{"compound": "Sc3Ni4Ge4", "space_group": "Immm", "system": "(015) surface, no spin", "method": "r²SCAN", "work function [eV]": 4.1}
{"compound": "β-ditantalum hydride(110)", "space_group": "#21", "method": "r²SCAN", "work function [eV]": 4.2}
{"compound": "Mn3Co4Ge(10-10)", "space_group": "#166", "method": "r²SCAN", "work function [eV]": 4.3}
{"compound": "Zr2GeTe(10-10)", "space_group": "#194", "method": "r2SCAN+rVV10", "work function [eV]": 4.0}